{"compound": "Mg2Cd5S7", "space_group": "R3m", "method": "PBEsol", "hole mass (harmonic mean over directions) [m_e]": 0.451}